Computed values

SCAN run on L12 TiPt3 [Pm-3m] finished: electronic DOS in a window of about ±0.2 eV centered on the Fermi energy = 0.366 states/eV per atom, average electron speed at the Fermi level = 2.928 10⁵ m/s
r²SCAN run on cubic Zr4BN3 [Pm-3m] finished: resistivity ρ at 300 K = 23.4 uOhm cm
DSH+SOC run on monoclinic La4S2TeSeH4 [C2/m], +1.5% biaxial strain in the (010) plane finished: calculated minimum vertical band gap = 2.938 eV
DD-RSH-CAM run on monoclinic AlGaInN3 [Cm], +1.6% biaxial strain in the (010) plane finished: calculated band-gap energy = 2.42 eV
rev-vdW-DF2 run on tetragonal Ru2LaSiAs [I4mm] finished: V/N = 18.3 Å³ per atom
WC run on hexagonal NiScGe [P63mc] finished: calculated band-gap energy = 0.00 eV
GGA-PBEsol run on tetragonal AlCa3O4F [I4/mcm] finished: lowest Γ-point phonon frequency excluding acoustic modes (imaginary reported as negative) = 35.36 cm-1, relative permittivity εr (electronic contribution, averaged over directions) = 3.524, static refractive index n(0) averaged over directions = 1.877, extraordinary minus ordinary refractive index = -0.006
BLYP run on hexagonal Ta3MgB8 [P6/mmm] finished: calculated band-gap energy = 0.00 eV
GGA-PBEsol run on Na3WO3F3 [R3], +2.4% uniaxial strain along [0001], other dimensions held finished: strain energy per atom = 1.559 meV atom⁻¹, stress along the uniaxial loading direction (positive for tension) = 1.530 GPa
rVV10 run on monoclinic TaSn2Se4Te2 [C2/m] (remark: without LO-TO splitting) finished: top zone-centre optical mode = 192 cm-1
HSE run on tetragonal SnCd2Mg [P4/mmm] finished: lowest Γ-point phonon frequency excluding acoustic modes (imaginary reported as negative) = 59.17 cm-1
r²SCAN run on D022 NbAl3 [I4/mmm], -1.6% biaxial strain in the (110) plane finished: perpendicular strain ε⊥ along the (110) normal = 0.435 %
WC run on B2 RuSi, -1.2% uniaxial strain along [111] finished: electronic DOS in a window of about ±0.2 eV centered on the Fermi energy = 0.112 states/eV per atom
DD-RSH-CAM run on KGaSe2 [I-42d] finished: calculated band-gap energy = 3.37 eV
RPA@r²SCAN run on rhombohedral ZnAuNiY [R3m] finished: heat of formation = -0.48 eV/atom
BEEF-vdW run on orthorhombic TaTiSi4 [F222] finished: electronic DOS in a window of about ±0.2 eV centered on the Fermi energy = 0.267 states/eV per atom
HSE run on hexagonal ordered RbCuSe0.5Te0.5 [P-6m2] finished: heat of formation = -0.76 eV/atom
PET-OMAD-S (machine-learned potential) run on cubic MoV2Ti [Fm-3m] finished: bulk modulus = 166 GPa
MACE-MPA-0 (machine-learned potential) run on ZnVF6 [P312], on the lattice of ZnNbF6 (remark: without LO-TO splitting) finished: top zone-centre optical mode = 589 cm-1
MS-B86bl run on cubic AlZnMgCa [F-43m], at 1.5 GPa finished: electronic DOS in a window of about ±0.2 eV centered on the Fermi energy = 0.294 states/eV per atom, average electron speed at the Fermi level = 9.649 10⁵ m/s
DFT-LDA run on tetragonal ordered Y3Zn0.5Hg1.5In [I4mm] finished: electronic DOS in a window of about ±0.4 eV centered on the Fermi energy = 0.821 states/eV per atom
GFN1-xTB (tight binding) run on diamond (C), -1.2% uniaxial strain along [111] finished: strain energy per atom = 3.312 meV atom⁻¹, stress along the uniaxial loading direction (positive for tension) = -16.00 GPa
GGA-PBEsol run on Pt3AuAl8 [Pm-3m] finished: V/N = 17.3 Å³ per atom
MVS run on monoclinic AgYSe2 [C2/m] finished: harmonic average of the effective mass of holes over crystal directions = 0.451 m0
GGA-PBEsol run on trigonal ZnLiCsO2 [P3m1] finished: electron effective mass = 0.30 m0
SevenNet-0 (machine-learned potential) run on Ti4AuAg [Cmmm] finished: bulk modulus = 109 GPa
r²SCAN run on monoclinic Ag4ScY [C2/m], +1.5% biaxial strain in the (010) plane, other dimensions held finished: electronic DOS in a window of about ±0.2 eV centered on the Fermi energy = 0.394 states/eV per atom, strain energy per atom = 5.423 meV atom⁻¹, average in-plane stress (tensile positive) = 2.797 GPa
GGA-PBEsol run on hexagonal AuMgBa [P-6m2] finished: heat of formation = -0.47 eV/atom
optB86b-vdW run on trigonal Ga3PSb2 [P3m1], +4.5% shear strain between [0001] and [11-20] finished: electronic DOS in a window of about ±0.2 eV centered on the Fermi energy = 0.051 states/eV per atom
DFT-LDA run on CsScS2O8 [P-3m1] finished: electron effective mass = 1.08 m0
r²SCAN run on monoclinic ordered Cd0.5Hg0.5S0.5Te0.5 [Cm], +3.6% shear strain between [010] and [001] (remark: without LO-TO splitting) finished: top zone-centre optical mode = 272 cm-1
GGA-PBEsol run on rhombohedral Sb [R-3m], +1.5% biaxial strain in the (10-10) plane finished: lowest Γ-point phonon frequency excluding acoustic modes (imaginary reported as negative) = 89.89 cm-1